calcium silicide (CaSi) (space group Cmcm), 0.2 at.% Si-rich by PBEsol + dilute-defect thermodynamics (remark: the same calculation in r2SCAN missed its lab check on diffusion in compounds) -> Q_eff for Ca vacancy-mediated diffusion, ∥ b, 300 °C (E_f + Em) 1.84 eV
CaSi2 (space group R-3m), 0.2 at.% excess Ca by RPBE + dilute-defect thermodynamics (remark: the same calculation in r2SCAN missed its lab check on diffusion in compounds) -> effective Ea of diffusion by the Ca vacancy mechanism at 300 °C, basal plane, sum of formation and migration energies 3.47 eV, effective Ea of diffusion by the Si vacancy mechanism at 300 °C, basal plane, sum of formation and migration energies 0.29 eV, in-plane (⟂ c) effective diffusion activation energy at 300 °C, divacancy mechanism, including formation and migration terms 3.05 eV, effective activation energy for Ca interstitial-mediated diffusion in the basal plane at 300 °C (formation + migration) 2.71 eV, effective activation energy for Si interstitial-mediated diffusion in the basal plane at 300 °C (formation + migration) 2.94 eV